DFT results

| formula | space group | method | calculated minimum direct band gap [eV] | calculated band gap including spin-orbit coupling [eV] | calculated smallest same-k valence-to-conduction gap with SOC [eV] |
|---|---|---|---|---|---|
| RaBe(PO4)F | Cc | HSE | 7.88 | 7.59 | 7.84 |